An atomically thin sheet of Zr2VWS8 was studied in DFT-PBE (remark: not the ground state), where its work function equals 5.5 eV.
Within DFT-PBE, a (010)-oriented monoclinic Pt$_{3}$S$_{2}$Se$_{4}$ surface in Cm, #8 (5.6 Å film) is found to have a work function of 5.4 eV.
Within DFT-PBE, a (100)-oriented orthorhombic palladium monosilicide surface (5.6 Å film) is found to have a work function of 4.9 eV.
a (0001)-oriented rhombohedral AgAl surface in R-3m, #166 (9.0 Å film) was studied in DFT-r2SCAN, where its work function equals 4.6 eV.
a (001)-oriented monoclinic copper difluoride surface (4.7 Å film) was studied in RPBE, where its work function equals 7.3 eV.
A two-dimensional (2D) nanosheet of Sc$_{4}$COCl$_{4}$ was studied in DFT-PBEsol, where its work function equals 4.4 eV.
a (001)-oriented monoclinic Au$_{4}$Cu surface in C2/m, #12 (17.5 Å film) was studied in DFT-PBE, where its work function equals 5.0 eV.
Within DFT-PBEsol, a (111) slab of cubic Ba (elemental barium) in Fm-3m, #225 (3.6 Å film) is found to have a work function of 2.3 eV. Experimentally, Ba (Im-3m) has a work function of 2.48 eV (polycrystal, photoelectric).
a (11-20)-oriented rhombohedral PtCoOSe surface in R3m, #160 (9.2 Å film) was studied in DFT-PBE, where its work function equals 4.9 eV.
a (001)-oriented orthorhombic LaMnSi$_{2}$ surface in Cmcm, #63 (4.0 Å film) was studied in DFT-PBE, where its work function equals 3.5 eV.
A two-dimensional (2D) nanosheet of 1T-titanium(IV) selenide (3 layers) was studied in PBE+D3(BJ), where its work function equals 5.3 eV.
A (111) film of PtNi3 (about 8 Å thick, with Fe for the outermost Pt) was studied in DFT-PBEsol, where its work function equals 4.8 eV.
a (100)-oriented tetragonal Ni$_{2}$Cu surface in I4/mmm, #139 (3.7 Å film) was studied in DFT-PBEsol, where its work function equals 4.6 eV.
The (100) surface of MgZnO2 in Pmmn (4.6 Å film) was studied in DFT-PBE, where its work function equals 4.6 eV.
a (001)-oriented orthorhombic CuNi$_{3}$Sn$_{2}$ surface in Immm, #71 (19.1 Å film) was studied in DFT-PBEsol, where its work function equals 4.4 eV.
A (001)-oriented film of PaC$_{2}$ (protactinium dicarbide) (about 9 Å thick, with Ge for the outermost C) was studied in DFT-PBEsol, where its work function equals 4.9 eV.